Computed values

evGW0 from r2SCAN gives C6H8N10 (P2_1/c) a smallest direct gap from eigenvalue self-consistent GW0 of 5.70 eV.